Task: estimate the r²SCAN+D3(BJ) result for AlSI (C2/m).
Answer: computed minimum direct energy gap 2.172 eV

Q: What does PBEsol+SOC give for AgAcPb$_{2}$Se$_{4}$ (#139) (remark: doubtful: the gap is so narrow that the bands may be crossed or inverted)?
A: The computed minimum direct energy gap is 0.084 eV.

Q: What does DFT-HSE06 give for KLiAgVTe4 (I-4)?
A: The computed minimum direct energy gap is 0.670 eV and the hole effective mass m$_{h}$* harmonically averaged over directions is 0.379 mₑ.

Q: What does DD-RSH-CAM give for BeZn$_{3}$O$_{4}$ (#115)?
A: The computed minimum direct energy gap is 4.711 eV.

Q: What does N12-SX give for TeSeO$_{6}$ (#148) (+1.2% uniaxial deformation along [0001])?
A: The computed minimum direct energy gap is 2.603 eV.

Task: estimate the DFT (LDA) result for KI$_{2}$ (#166).
Answer: computed minimum direct energy gap 1.491 eV

Q: What does HISS give for ordered RbAgSe$_{0.5}$Te$_{0.5}$ (#187)?
A: The computed minimum direct energy gap is 1.048 eV.

Task: estimate the DFT-r2SCAN result for K$_{2}$NaSbO$_{4}$ (#82).
Answer: computed minimum direct energy gap 3.480 eV